Simulation summary

In2VSe4 (P-3m1) was studied in derived from the RPA on the spins' coupling (on r2SCAN+U's orbitals) (remark: too small to rank the orders), where its RPA energy of the ferromagnetic state relative to the most stable antiparallel order equals 0.3 meV per magnetic atom. Fe2O(BO3) warwickite (P21/c) was studied in derived from the RPA on the spins' coupling (on r2SCAN+U's orbitals), where its RPA energy of the ferromagnetic state relative to the most stable antiparallel order equals 46 meV per magnetic atom. Li4V3OF11 (P1) was studied in derived from the RPA on the spins' coupling (on r2SCAN+U's orbitals) (remark: too small to rank the orders), where its RPA energy of the ferromagnetic state relative to the most stable antiparallel order equals 1.7 meV per magnetic atom. Within derived from the RPA on the spins' coupling (on r2SCAN+U's orbitals), TbMnO4 (I41/amd) is found to have a RPA energy of the ferromagnetic state relative to the most stable antiparallel order of 11 meV per magnetic atom.